baddeleyite-type HfO₂, Sr_Hf–S_O center, charge +1, spin 1/2, on the O site with 3 Hf at a mean 2.08 Å, about C1 symmetry, nucleus: Hf with 6 O at 2.02 to 2.21 Å and 1 S at 2.49 Å, 2.49 Å from the atom with the most spin by HSE06 (remark: this charge is never the stable one; the isotropic part lacks core polarization) => ¹⁷⁷Hf isotropic hyperfine parameter a_iso -11.8 MHz, axial part (A∥ − A_iso)/2 of the ¹⁷⁷Hf hyperfine tensor -0.80 MHz